Calculated properties

With r²SCAN+rVV10, we obtain for a shorted metal-ferroelectric-metal structure of Pca2_1 HfO$_{2}$(001) with Mo(110) as top and bottom electrodes (8 cation planes thick, bcc Mo strained to fit the film, abrupt single-domain model, polarization counted from cubic fluorite, with 1/2 N added for each outermost cation at its top interface, polarized toward the top interface, planes counted from the interface that the polarization points away from) (remark: not checked against measurements) a mean cation Bader charge q$_{Bader}$ in cation plane 7 of 2.65 e and a mean cation Bader charge q$_{Bader}$ in cation plane 8 of 2.41 e.